PBE0-D3(BJ)//ωB97X-D3(BJ) gives the gas-phase dissociative electron attachment e⁻ + Cu(CNMe) → Cu⁻ + CNMe (CNMe: methyl isocyanide) (remark: not checked against measurements) a thermochemical threshold energy at 0 K of -0.34 eV.

ωB97M-V//ωB97X-D3(BJ) gives the gas-phase dissociative electron attachment e⁻ + Te(SiMe3) → Te⁻ + SiMe3 (remark: not checked against measurements) a thermochemical threshold energy at 0 K of 1.06 eV.

CCSD(T)//ωB97X-D3(BJ) predicts that dissociative ionization of gas-phase GaH$_3$ by electron impact to give GaH$_2$⁺ + H + 2e⁻ (remark: not checked against measurements) has a thermochemical threshold energy at 0 K of 10.44 eV.

B2GP-PLYP-D3(BJ)//ωB97X-D3(BJ) predicts that the gas-phase dissociative electron attachment e⁻ + Ta(NtBu)F3 → Ta(NtBu)F2 + F⁻ (remark: not checked against measurements) has a thermochemical threshold energy at 0 K of 3.15 eV.

PBE0-D3(BJ)//ωB97X-D3(BJ) gives the gas-phase dissociative electron attachment e⁻ + TiF3(OH) → TiF3⁻ + OH (remark: not checked against measurements) a thermochemical threshold energy at 0 K of 3.56 eV.

PBE0-D3(BJ)//ωB97X-D3(BJ) predicts that the gas-phase dissociative electron attachment e⁻ + OEt → MeCHO + H⁻ (parent molecule: ethoxyl radical) (remark: not checked against measurements; a structure keeps a stray imaginary mode) has a thermochemical threshold energy at 0 K of 0.23 eV.

PBE0-D3(BJ)//ωB97X-D3(BJ) gives electron-induced heterolysis of gas-phase Ru(C$_2$H$_4$) into the Ru anion and the C$_2$H$_4$ cation (remark: not checked against measurements; an atom's spin-orbit lowering may be too small) a thermochemical threshold energy at 0 K of 10.99 eV.

CCSD(T)//ωB97X-D3(BJ) predicts that the dissociative attachment process e + RuOCl3 → O⁻ + RuCl3 in the gas phase (remark: not checked against measurements; some of this molecule's thresholds have a large triples correction) has a thermochemical threshold energy at 0 K of 2.86 eV.

B2GP-PLYP-D3(BJ)//ωB97X-D3(BJ) gives the gas-phase dissociative ionization e⁻ + SiH2(NEt2) → SiH(NEt2) + H⁺ + 2 e⁻ (remark: not checked against measurements) a thermochemical threshold energy at 0 K of 15.70 eV.

PBE0-D3(BJ)//ωB97X-D3(BJ) predicts that the AsClBr + Cl⁻ channel of DEA to gaseous AsCl$_2$Br (remark: not checked against measurements) has a thermochemical threshold energy at 0 K of -0.39 eV.

CCSD(T)//ωB97X-D3(BJ) gives the HfF$_3$ + Cl⁻ channel of DEA to gaseous HfF$_3$Cl (remark: not checked against measurements) a thermochemical threshold energy at 0 K of 1.76 eV.

PBE0-D3(BJ)//ωB97X-D3(BJ) predicts that the gas-phase dissociative ionization e⁻ + ScHEt2 → ScEt2 + H⁺ + 2 e⁻ (remark: not checked against measurements) has a thermochemical threshold energy at 0 K of 16.72 eV.

CCSD(T)//ωB97X-D3(BJ) predicts that the gas-phase dissociative ionization e⁻ + 4-NCC6H4NH2 → C7H5N2⁺ (SMILES N#Cc1ccc([NH])cc1) + H + 2 e⁻ (parent molecule: 4-aminobenzonitrile) has a thermochemical threshold energy at 0 K of 12.49 eV.

r2SCAN-D4//ωB97X-D3(BJ) predicts that the gas-phase dissociative ionization e⁻ + Nb(NtBu)(NEt2) → Nb(NtBu) + NEt2⁺ (rearranged) + 2 e⁻ (remark: not checked against measurements; a ground state's spin is unsure) has a thermochemical threshold energy at 0 K of 8.42 eV.

ωB97M-V//ωB97X-D3(BJ) gives the gas-phase dissociative ionization e⁻ + APTES → CH3CH2OSi(O)(OCH2CH3)CH2CH2CH2NH2 + C2H5⁺ + 2 e⁻ (parent molecule: (3-aminopropyl)triethoxysilane) (remark: not checked against measurements) a thermochemical threshold energy at 0 K of 11.85 eV.

B2GP-PLYP-D3(BJ)//ωB97X-D3(BJ) predicts that the gas-phase reaction e + Li(O$_2$CH) → Li⁺ + O$_2$CH + 2e (remark: not checked against measurements) has a thermochemical threshold energy at 0 K of 10.89 eV.